Q: What does r²SCAN+D3(BJ)+SOC give for an Au1 Rb1 Se1(1 0 0) slab (Cmcm, No. 63) (film 13.5 angstroms in thickness)?
A: The surface formation energy is 0.3 J/m^2.

Task: estimate the vdW-DF3-opt1 result for Te2 Ti1 (P63mc, No. 186) (remark: doubtful: it includes the strain energy of another functional's geometry).
Answer: E_form -0.7 eV atom⁻¹
Measurements on Te2 Ti1 (P-3m1) find a formation enthalpy of -50.9 kcal/mol.

Task: estimate the DFT-r2SCAN result for La6As2SbBiP2 (C2/m).
Answer: average distance between Bi and its 6 nearest neighbours 3.204 Å and average distance between P and its 6 nearest neighbours 3.109 Å

Task: estimate the mBEEF result for a neutral O vacancy (next to 1 Pb and 1 Ta) in K3Ta2PbO9 (P-3m1) (30-atom cell).
Answer: electronic density of states near the Fermi level (within about 0.4 eV) 0.001 states/eV per atom

Q: What does DFT-r2SCAN give for Ca substituting for Zr in La2Zr2O7 (Fd-3m) (1 in 8)?
A: The lattice constant a is 10.86 Å, the mean dopant-site bond length (CN = 6) is 2.300 Å and the per-atom volume change ΔV/V_0 is 1.345 %.

Q: What does r²SCAN+D3(BJ) give for the (010) surface of RbAg2Cl3 (Immm) (8.2 Å film)?
A: The calculated direct band gap is 2.757 eV.

Task: estimate the sX-LDA result for a Mo dopant on a Zr site in B2 Zr1 (P-3m1, No. 164) (1 in every 18 substituted).
Answer: electronic density of states near the Fermi level (within about 0.4 eV) 0.135 states/eV per atom

Task: estimate the DFT-r2SCAN result for a Pd dopant on a Mg site in C1 Mg2 (Fm-3m, No. 225) (Pd doping level: 3.85%).
Answer: calculated largest energy gap near the Fermi level 1.065 eV and calculated electronic gap between occupied and empty levels 0.000 eV

Task: estimate the MACE-MPA-0 (machine-learned potential) result for C6 Ge3 Si1 (Cm, No. 8).
Answer: transverse sound velocity v_t of the polycrystalline aggregate 4.461 km/s and Debye temperature from elastic constants 667.6 K

Q: What does r²SCAN+D3(BJ) give for a Ga dopant on a Sn site (next to 3 S and 3 Se) in S5 Se3 Sn2 V2 (Pm, No. 6) (1 in every 4 substituted) (remark: doubtful: the cells may differ in a second way, such as a distortion that only some of them made, so their differences needn't come from the stated change)?
A: The electronic density of states near the Fermi level (within about 0.4 eV) is 0.405 states/eV per atom, the spin polarisation in the vicinity of the Fermi level is 58.43 %, the net spin magnetisation per cell is 3.322 μB and the maximum local spin moment is 1.242 μB.

Task: estimate the DFT-PBEsol result for a neutral K vacancy in K1 O4 Re1 (I41/a, No. 88) (24-site supercell).
Answer: net spin magnetisation per cell 1 μB and maximum local spin moment 0.095 μB

Task: estimate the GAM result for a Mo3 Ta4 W2(10-10) slab (P-3m1, No. 164) (film 15.6 angstroms in thickness).
Answer: calculated VBM–CBM gap 0.0 eV